Simulation summary

rev-vdW-DF2 run on reaction CN* → C* + N* on Ru/Si-terminated CsCl-type RuSi(110) (remark: not checked against measurements) finished: reaction energy (each species adsorbed separately) = 0.29 eV
PBEsol run on wurtzite AlN with Ca on 12.5% of the cation sites and Zr on 12.5% of the cation sites, stress-free, one quasi-random Al36Ca6Zr6N48 cell finished: static permittivity perpendicular to c (at fixed strain) = 10.26, static permittivity along c (at fixed strain) = 13.19
r2SCAN run on Ta3N5 (Cmcm), interstitial Cr (remark: a lower state may be missing) finished: local moment on the Cr atom (charge +3, in its PAW sphere) = 2.60 μB, local moment on the Cr atom (charge +2, in its PAW sphere) = 3.16 μB, local moment on the Cr atom (charge +1, in its PAW sphere) = 2.70 μB
rev-vdW-DF2 run on Ti(HCl)(NH)Cl on the N/Ti-terminated (100) surface of TiN finished: Ti-N bond length within the adsorbate = 1.82 Å, N-H bond length within the adsorbate = 1.02 Å
HSE06-D3(BJ)//r2SCAN+rVV10 run on hydroxylated monoclinic ZrO2(-111), with 4.5 bridging OH per nm², reaction [C4H10O3P]H* + MoO2Cl2 → [C4H10O3P]MoOCl2(OH)* at a full inhibitor layer of butylphosphonic acid (bound by BuPO3H2 + OH* → PC4H10O3* + H2O; 4.5 per nm²), less one molecule per cell,, 1.33 nm² cell (remark: not checked against measurements; a chelated product may be lower; the reference layer relaxed to a lower form) finished: reaction energy (from the separated reactants to the adsorbed products) = -0.21 eV
G0W0@r2SCAN + r2SCAN relaxation energies run on boron nitride (BN) (No. 216), titanium dopant on a boron site (Ti_B) (remark: less sure for a partly filled d or f shell; the host's gap may be too narrow; not converged with the cell's size; not checked against measurements) finished: transition level above valence band (+1/0) = 3.82 eV
PBEsol ΔSCF on r2SCAN+rVV10 geometries run on pristine p(2×2)-reconstructed Si(100) with buckled dimers, C atom (in C2H6N; bonded to 3 H and N; one of 2 alike) of the adsorbed product of the step HfCp(NMe2)3 → Hf(C5H5)(NMe2)2* + NMe2*, areal coverage of 0.85 per square nanometer (remark: not checked against measurements; the product may have lower forms) finished: core-level C 1s binding-energy shift (relative to C bonded to 3 H and N in gaseous HfCp(NMe2)3) = -0.36 eV
rev-vdW-DF2 run on cyclic C(C(CH₂)₂)CH(O)CHC(CH₂)CHCH adsorbed on Ru(0001) (remark: this method missed its lab check) finished: formation energy (against CH4(g), H2O(g) and H2(g)) = 7.05 eV
ωB97M-V//ωB97X-D3(BJ) run on gas-phase dissociative ionization e⁻ + ZnEt2(SMe2) → ZnEt(SMe2)⁺ + C2H5 + 2 e⁻ (remark: not checked against measurements) finished: thermochemical threshold energy at 0 K = 7.84 eV
HSE06 on r2SCAN geometries run on amorphous InGaZnO₄ cooled from the melt at 3 K/ps, Ga atom (bonded to 4 O; 2.83 Å from the defect) at interstitial H (charge -1; as H on metal; nearest metals In at 1.8 Å, Ga at 1.9 Å, Ga at 2.5 Å, Ga at 2.8 Å and In at 3.8 Å) (remark: such values missed their lab check; a learned potential made the glass; usually not the lowest form at this charge; includes a lasting rearrangement of the glass) finished: quadrupole coupling C_Q of ⁷¹Ga = 16.3 MHz
r2SCAN run on (10-11) twin boundary in corundum Al2O3 (remark: a lower structure may exist) finished: shortest Al-Al distance = 2.57 Å, shortest Al-O distance = 1.67 Å, shortest O-O distance = 2.36 Å
B2GP-PLYP-D3(BJ)//ωB97X-D3(BJ) run on gaseous Rh(OH)2⁻, triplet, anion of: dihydroxorhodium (remark: the singlet is spin-contaminated, so the true gap is probably about twice this) finished: electronic energy of the singlet relative to the triplet = 0.41 eV
r2SCAN run on beta-brass (CuZn) (Pm-3m) (remark: not checked against measurements) finished: electron-phonon coupling constant λ = 0.300, transport electron-phonon coupling constant λ_tr = 0.335, logarithmic average phonon energy ω_log = 12.7 meV
transition-state theory on RPBE//r2SCAN+rVV10 run on clean 2×1-reconstructed Si(001) surface with one Sn atom at the nearest like surface site to which the reaction site is not bonded, reaction PH3(g) → PH2* + H* (dissociative adsorption) at the two atoms of one dimer (bare Si and bare Si), periodic surface cell, 2.36 nm² (remark: r2SCAN+rVV10 missed its lab check on barriers) finished: log10 of the rate of crossing the barrier in s⁻¹ (from the gas at 1 Torr, per free site, 400 °C) = 1.7, log10 of the rate of crossing the barrier in s⁻¹ (from the gas at 1 Torr, per free site, 600 °C) = 1.8, log10 of the rate of crossing the barrier in s⁻¹ (from the gas at 1 Torr, per free site, 800 °C) = 2.0, log10 of the rate of crossing the barrier in s⁻¹ (from the gas at 1 Torr, per free site, 1000 °C) = 2.1
ωB97M-V//ωB97X-D3(BJ) run on gaseous PH2Cl, name: chlorophosphine (remark: not checked against measurements) finished: adiabatic ionization energy = 9.67 eV, adiabatic electron affinity = 0.61 eV, anion vertical detachment energy = 2.46 eV
optB88-vdW//r2SCAN+rVV10 run on bare Mo(110), MoO2Cl2 adsorbed on a full inhibitor layer of hexafluoroacetylacetone (enol) (bound by Hhfac → C5HO2F6* + ½ H2; 2.6 per nm²), less one molecule per cell,, 1.54 nm² cell (remark: not checked against measurements) finished: molecular adsorption energy (negative if bound) = -3.37 eV
ωB97M-V/SMD//B3LYP-D4 run on HF-induced Si–O scission in the Si(SiH₃)₃-OH cluster model of silicon under aqueous conditions, 3 additional explicit water molecules, 1 M etchant, associative mechanism (remark: this method missed its lab check) finished: Gibbs energy barrier at 25 °C (largest rise from the reactants or any minimum reached first) = 69.1 kJ/mol, log10 of the Eyring rate per bond in s⁻¹ (25 °C, 1 mol/L of etchant) = 0.7, log10 of the second-order Eyring rate constant per bond in L mol⁻¹ s⁻¹ (25 °C, dilute limit) = 0.7
scalar-relativistic Hartree-Fock run on isolated neutral Rb–La atom pair, for the lowest-energy unrestricted determinant found (remark: unlike r2SCAN's) finished: net number of unpaired spins (0.9 Å apart) = 2, net number of unpaired spins (1.5 Å apart) = 4, net number of unpaired spins (1.6 Å apart) = 4
harmonic transition-state theory on RPBE//rev-vdW-DF2 run on Al(CH₃)₂Cl₂* dissociation into Al(CH₃)Cl₂* and CH₃* on the Al/Sc-terminated Al₃Sc(111) surface (remark: a lower path, on which other bonds change too, may exist; only an estimate, as no saddle converged) finished: log10 of the forward rate constant in s⁻¹ (200 °C) = -1.2, log10 of the forward rate constant in s⁻¹ (300 °C) = 0.9, log10 of the forward rate constant in s⁻¹ (400 °C) = 2.5, log10 of the backward rate constant in s⁻¹ (300 °C, per site at unit coverages) = 0.8
LDA on r2SCAN+rVV10 geometries run on free-standing (001) slab of polar orthorhombic (Pca21) HfO₂ with 6 cation layers, c-axis polarization, 1×2 cell (52 Å²) containing 1 O vacancy and 2 La in place of Hf, the dopants in the outermost cation plane on the P− side, with 2 OH⁻ adsorbed on P+ and 2 H⁺ on P− (remark: not checked against measurements; includes a lasting rearrangement of the host) finished: solution energy (taking up hexagonal La2O3 and giving off monoclinic HfO2) = -0.874 eV per La
r2SCAN + Boltzmann transport with a constant mean free path run on YZnAl intermetallic (No. 194), DFT-r2SCAN optimised crystal structure (remark: not checked against measurements) finished: transverse orbital magnetoresistance Δρ/ρ (averaged over three axes, with field times mean free path at 100 T nm) = 2.8 %, transverse orbital magnetoresistance Δρ/ρ (averaged over three axes, with field times mean free path at 1000 T nm) = 62 %, longitudinal orbital magnetoresistance Δρ/ρ (averaged over three axes, with field times mean free path at 100 T nm) = 1.3 %, longitudinal orbital magnetoresistance Δρ/ρ (averaged over three axes, with field times mean free path at 1000 T nm) = 23 %
r2SCAN run on hcp-Ti STGB (101̄2)[12̄10] with Cd solute, on the most open Ti site of the GB, 1 solute/0.81 nm² (remark: this method missed its lab check; the host has moments that may be an artifact) finished: segregation energy from a substitutional site in bulk Ti (negative if bound) = -0.10 eV
r2SCAN-D4//PBE0-D3(BJ) run on gas-phase reaction Ge(tBu)Cl3 → GeHCl3 + Me2C=CH2 (remark: not checked against measurements) finished: reaction enthalpy at 298 K = 130.6 kJ/mol
r2SCAN run on amorphous InGaZnO_x (In/Ga/Zn molar ratio 2/1/2), O atom (bonded to 2 Ga and 2 Zn; 2.86 Å from the defect) at an O vacancy holding two H (charge 0; as two H on metals; the missing O was bonded to 3 In and 1 Ga; nearest metals Ga at 1.9 Å, In at 2.3 Å, In at 2.6 Å, In at 2.6 Å and Ga at 3.3 Å) (remark: such values missed their lab check; a learned potential made the glass) finished: quadrupole coupling C_Q of ¹⁷O = 2.36 MHz, field-gradient asymmetry η = 0.58
ωB97M-V//ωB97X-D3(BJ) run on gaseous SiH2(NHtBu), name: (tert-butylamido)dihydridosilicon finished: Si 3p share of the orbital emptied by vertical ionization = 53 %, N 2p share of the orbital emptied by vertical ionization = 21 %, Si 3s share of the orbital emptied by vertical ionization = 12 %, H 1s share of the orbital emptied by vertical ionization = 9 %, root-mean-square radius of the orbital emptied by vertical ionization = 1.8 Å
PBEsol at r2SCAN's lattice run on alpha-quartz silica (No. 154), carbon dopant on a silicon site neighboring a hafnium dopant on a silicon site (C_Si–Hf_Si), charge 0, C1 symmetry, local vibrational mode: the 2nd highest of 5, in a phonon gap (remark: its lab check passed, but had no case like this; the structure may be metastable in r2SCAN) finished: harmonic wavenumber = 995 cm-1
r2SCAN+rVV10//rev-vdW-DF2 run on solid Ga(CH6N2)(Me)3 (CH6N2 has SMILES CNN), crystal of discrete molecules packed in P21/c, 4 f.u. in the primitive cell (remark: the same calculation in rev-vdW-DF2 missed its lab check on differences between like compounds) finished: static sublimation energy (no vibrations) = 94.9 kJ/mol, sublimation enthalpy at 298 K = 89.9 kJ/mol
r2SCAN+rVV10 run on initially bare anatase TiO2(101), after replacing 1.7 O per nm² by 2 Br each, 1.16 nm² cell finished: shift of the vacuum level from the unmodified surface (against the potential deep in the slab) = 0.75 eV
r2SCAN+rVV10 on rescaled rev-vdW-DF2 geometries run on O substituting for one Cu atom at a depth of 3.7 Å in Cu(110), O does not stay on-site when relaxed (remark: the same calculation in rev-vdW-DF2 missed its lab check on pure metals) finished: substitution energy (O taken from gaseous H2O minus H2, Cu returned to solid Cu) = 2.60 eV
r2SCAN run on Si₃Ge:Al (P-4m2, [Al] = 2.5×10²⁰ cm⁻³, 2.08% of Ge sites), ordered alloy, periodically repeated neutral dopants, lattice constants fixed at the undoped r2SCAN values, no SOC (remark: the same calculation in HSE06 missed its lab check) finished: optical effective mass along c (undoped host with as many holes in rigid bands) = 0.314 m_e, optical effective mass perpendicular to c (undoped host with as many holes in rigid bands) = 0.319 m_e
RPBE run on tungsten (W) (No. 229), (111) equi-biaxial tensile straining with free Poisson relaxation perpendicular to the plane (remark: past the first instability in r2SCAN) finished: mean in-plane true stress (at 24% biaxial strain) = 45.5 GPa
rev-vdW-DF2 run on 3-monolayer-thick MoS₂ film stacked AbA/BcB/AbA, anions in capital letters, lowest plane first, gate-doped equally from both sides, carrier distribution at 300 K, atoms not allowed to move, steps give the vacuum over the slab relative to that under it, both extrapolated to the plane equidistant from the topmost and bottommost atoms (remark: the same calculation in r2SCAN+rVV10 missed its lab check) finished: electrostatic potential step with 3×10¹³ electrons per cm² = 0.0 mV